First-principles data

Q: What does SevenNet-0+D3(BJ) (machine-learned potential) give for LaLuO₆Y₂ (space group P3m1, no. 156)?
A: The cell volume per atom is 13.9 Å^3/atom.